First-principles data

ZB gallium(III) arsenide, sodium-on-gallium substitution, μ$_{tot}$(q = -1) = 1 μB, μ$_{tot}$(q = -2) = 0 μB / DD-r2SCAN (remark: such values missed their lab check) / effective phonon frequency ħΩ for charge state -1 in the -1/-2 configuration coordinate diagram 10 meV / Franck–Condon shift d$_{FC}$ in charge state -2, from the geometry of charge state -1 0.24 eV / electron–phonon coupling strength (Huang–Rhys factor) in charge state -2, from the geometry of charge state -1 22 / effective phonon frequency ħΩ for charge state -2 in the -1/-2 configuration coordinate diagram 10 meV / PL FWHM (0 K, electron capture, initial charge -1) 0.11 eV
IGZO in P2/m, lithium–tin defect pair (Li$_{\mathrm{Zn}}$–Sn$_{\mathrm{In}}$), cations ordered, In site, first shell of 6 O with mean distance 2.19 Å, m$_{tot}$ = 1 μB at q = +1 and 0 μB at q = 0, metastable (not lowest-energy) state at q = +1 / HISS (remark: the pair isn't bound at some charges; such values missed their lab check) / effective phonon frequency ħΩ for charge state +1 in the +1/0 configuration coordinate diagram 30 meV / Franck–Condon shift d$_{FC}$ in charge state 0, from the geometry of charge state +1 1.41 eV / electron–phonon coupling strength (Huang–Rhys factor) in charge state 0, from the geometry of charge state +1 38 / effective phonon frequency ħΩ for charge state 0 in the +1/0 configuration coordinate diagram 34 meV / PL FWHM (0 K, electron capture, initial charge +1) 0.56 eV
α-quartz SiO2 in P3221, Al on Si's site next to Ge on Si's site, net spin 1 μB at charge 0 and 0 μB at charge -1 / r2SCAN (remark: such values missed their lab check) / effective phonon frequency ħΩ for charge state 0 in the 0/-1 configuration coordinate diagram 33 meV / Franck–Condon shift d$_{FC}$ in charge state -1, from the geometry of charge state 0 0.66 eV / electron–phonon coupling strength (Huang–Rhys factor) in charge state -1, from the geometry of charge state 0 11 / effective phonon frequency ħΩ for charge state -1 in the 0/-1 configuration coordinate diagram 40 meV / PL FWHM (0 K, electron capture, initial charge 0) 0.56 eV
beta-silicon nitride in P6$_{3}$/m, titanium–hydrogen defect pair (Ti$_{\mathrm{Si}}$–H$_{\mathrm{i}}$), total magnetization (μB): 1 for q = 0, 0 for q = -1, metastable minimum for q = 0 / r2SCAN (remark: a lower electronic state was found; one vibration describes it poorly; such values missed their lab check) / effective phonon frequency ħΩ for charge state 0 in the 0/-1 configuration coordinate diagram 153 meV / electron–phonon coupling strength (Huang–Rhys factor) in charge state -1, from the geometry of charge state 0 48 / effective phonon frequency ħΩ for charge state -1 in the 0/-1 configuration coordinate diagram 83 meV